{"formula": "MnGa2O4", "sg": "C2/m", "case": "(110) surface, 5.7 Å film", "xc": "DFT (r2SCAN)", "remark": "not the ground state", "surface energy [J/m²]": 0.94}
{"formula": "In5GaAs2Sb4", "sg": "C2", "case": "(100) surface, 13.4 Å film", "xc": "HISS", "remark": "doubtful: it includes the strain energy of another functional's geometry", "surface energy [J/m²]": 0.49}
{"formula": "Ti2Zr2N3", "sg": "C2/m, #12", "case": "(001) facet, 15.3 Å film", "xc": "hybrid DFT (HSE06)", "remark": "doubtful: it includes the strain energy of another functional's geometry", "surface energy [J/m²]": 2.10}
{"formula": "Cs2SnCl2I2", "sg": "I4/mmm", "case": "(100) surface, 13.8 Å film", "xc": "DFT (PBEsol)", "surface energy [J/m²]": 0.15}
{"formula": "NbIr8", "sg": "I4/mmm", "case": "(110) surface, 11.6 Å film", "xc": "DFT (r2SCAN)", "surface energy [J/m²]": 3.00}
{"formula": "radium telluride (RaTe)", "sg": "Fm-3m, #225", "case": "(110) facet, 12.6 Å film", "xc": "DFT (PBEsol)", "surface energy [J/m²]": 0.53}
{"formula": "TlTaSe3", "sg": "Pnma", "case": "(010) surface, 3.6 Å film", "xc": "hybrid DFT (HSE06)", "surface energy [J/m²]": 0.15}
{"formula": "ZrHfAsP", "sg": "P-3m1, #164", "case": "(11-20) facet, 3.7 Å film", "xc": "DFT (r2SCAN)", "surface energy [J/m²]": 1.32}
{"formula": "NiSn2F6", "sg": "P-3, #147", "case": "(10-10) facet, 15.2 Å film", "xc": "r²SCAN+rVV10", "remark": "doubtful: it includes the strain energy of another functional's geometry", "surface energy [J/m²]": 0.13}
{"formula": "Ir3Si2", "sg": "P-3m1", "case": "(11-20) surface, 4.0 Å film", "xc": "HSE12", "remark": "doubtful: it includes the strain energy of another functional's geometry", "surface energy [J/m²]": 2.71}
{"formula": "MnCoGe", "sg": "P63/mmc", "case": "(10-10) surface, 10.4 Å film", "xc": "hybrid DFT (HSE06)", "remark": "doubtful: it includes the strain energy of another functional's geometry", "surface energy [J/m²]": 1.40}
{"formula": "β-CrRbCl3", "sg": "C2/m, #12", "case": "(100) facet, 6.0 Å film", "xc": "r²SCAN+rVV10", "remark": "not the ground state", "surface energy [J/m²]": 0.21}